First-principles data

With DFT (PBEsol), we obtain for TaRh2 in P63/mmc a D(E) averaged from about 0.4 eV below to about 0.4 eV above EF of 0.755 states/eV per atom.
With vdW-DF-C09, we obtain for Mo₂WNbC₂ in P2₁, #4 a D(E) averaged from about 0.4 eV below to about 0.4 eV above EF of 0.504 states/eV per atom.
Calculations on a neutral P monovacancy (6-fold site) in V₆HfP₄ in P6̄m2, #187 (33-atom cell) with DFT (PBEsol) yield a D(E) averaged from about 0.4 eV below to about 0.4 eV above EF of 0.852 states/eV per atom.
Calculations on a neutral B interstitial in Mg3Y3RhPd2 in P31m (27-atom cell) with v2-sregTM yield a D(E) averaged from about 0.4 eV below to about 0.4 eV above EF of 0.688 states/eV per atom.
Calculations on substitutional Cd on the Ag site in Ag₂Pd₉Mo in P4/mmm, #123 (1 in 4) with HSE06 hybrid DFT yield a D(E) averaged from about 0.4 eV below to about 0.4 eV above EF of 0.576 states/eV per atom.
With N12, we obtain for substitutional Pt on the Au site (12-fold site) in Au₅SiSb in P4/mmm, #123 (1 in 20) a D(E) averaged from about 0.4 eV below to about 0.4 eV above EF of 0.280 states/eV per atom.
Calculations on In substituting for Mo in MoAl5 in R-3c (1 in 8) with DFT (PBEsol) yield a D(E) averaged from about 0.4 eV below to about 0.4 eV above EF of 0.356 states/eV per atom.
With DFT (PBEsol), we obtain for a neutral Co vacancy (site 2 of 3) in Ti2MoCo9 in R3m (36-atom cell) a D(E) averaged from about 0.4 eV below to about 0.4 eV above EF of 1.283 states/eV per atom, a spin polarization around the Fermi energy of -5.30 %, a total spin moment per cell of 2.416 Bohr magnetons and a largest atomic spin magnetic moment of 0.461 Bohr magnetons.
With r2SCAN meta-GGA, we obtain for substitutional Ge on the Al site in Al₂Nb₂Hf in P4/mbm, #127 (1 in 12) a D(E) averaged from about 0.4 eV below to about 0.4 eV above EF of 0.580 states/eV per atom.
Calculations on Ni₅CoCr₂ in I4/mmm, #139 with DFT (PBEsol) (remark: doubtful) yield a D(E) averaged from about 0.4 eV below to about 0.4 eV above EF of 1.212 states/eV per atom, a spin polarization around the Fermi energy of 64.04 %, a Voigt–Reuss–Hill shear modulus of 120.6 GPa, a Young's modulus (Voigt–Reuss–Hill average) of 307.5 GPa, a largest atomic spin magnetic moment of 1.896 Bohr magnetons and a ΔH_mix relative to CrNi₃ (Pm3̄m) and CrCo₃ (Pm3̄m) of 10.68 meV/atom.
With r2SCAN meta-GGA, we obtain for substitutional Y on the vanadium site in B2 RuV (1 in 16) (remark: doubtful) a D(E) averaged from about 0.4 eV below to about 0.4 eV above EF of 1.356 states/eV per atom.
Calculations on In₃Ag₂Au₅ in C2/c, #15 with HSE06 hybrid DFT yield a D(E) averaged from about 0.4 eV below to about 0.4 eV above EF of 0.253 states/eV per atom.
With r2SCAN+SOC, we obtain for Cl substituting for S in Sc4As2SeS in P2/m (1 in 4) a D(E) averaged from about 0.4 eV below to about 0.4 eV above EF of 0.429 states/eV per atom.
Calculations on a neutral Ga monovacancy (site 1 of 3) in Ga₃PdSc₄ in Pmm2, #25 (32-atom cell) with GAM yield a D(E) averaged from about 0.4 eV below to about 0.4 eV above EF of 0.894 states/eV per atom.
With DFT (PBEsol), we obtain for a neutral O monovacancy (site 2 of 3) in CuIrSrO₅ in C2/c, #15 (32-atom cell) a D(E) averaged from about 0.4 eV below to about 0.4 eV above EF of 0.673 states/eV per atom, a spin polarization around the Fermi energy of -0.14 %, a total spin moment per cell of 0.333 Bohr magnetons and a largest atomic spin magnetic moment of 0.227 Bohr magnetons.
Calculations on a neutral O vacancy (next to 2 Rh and 1 Te) in MnRh2TeO8 in P2/m (24-atom cell) with HSE06 hybrid DFT yield a D(E) averaged from about 0.4 eV below to about 0.4 eV above EF of 0.032 states/eV per atom, a spin polarization around the Fermi energy of 9.04 %, a total spin moment per cell of 6 Bohr magnetons and a largest atomic spin magnetic moment of 2.802 Bohr magnetons.